1. ZrO2 in the amorphous state, one Ar atom, at rest in the lowest-energy site of one cell, centered 2.11 Å from the nearest atom of the pristine glass, shortest contact Ar–O 2.64 Å: r²SCAN+rVV10 (remark: a learned potential made the glass; bonds of the glass change) harmonic wavenumber of the guest with the glass held still (highest mode) 210 cm-1, harmonic wavenumber of the guest with the glass held still (2nd highest mode) 160 cm-1, harmonic wavenumber of the guest with the glass held still (3rd highest mode) 150 cm-1
2. 4H-silicon carbide, ruthenium-for-silicon substitution, polytype 4H, site Si_h, charge state 0: GGA-PBEsol (remark: from a small supercell, whose images affect the defect strongly) distance from Ru to C (the 3 nearest C) 1.97 Å, stretching force constant between Ru and C (the 3 nearest C) 11.2 eV/Å², distance from Ru to C (the 4th nearest C) 2.00 Å, stretching force constant between Ru and C (the 4th nearest C) 11.7 eV/Å²
3. gaseous Al(NEt2), name: (diethylamido)aluminium: B2GP-PLYP-D3(BJ)//ωB97X-D3(BJ) vertical ionization energy 7.74 eV
4. gaseous Cr(CO)6⁻, doublet, anion of: hexacarbonylchromium: ωB97X-D3(BJ) Hirshfeld charge on the Cr atom 0.15 e, least positive Hirshfeld charge on one carbonyl ligand -0.29 e, most positive Hirshfeld charge on one carbonyl ligand -0.16 e, Hirshfeld spin population on the Cr atom 0.17, lowest Hirshfeld spin population on one carbonyl ligand 0.00, highest Hirshfeld spin population on one carbonyl ligand 0.53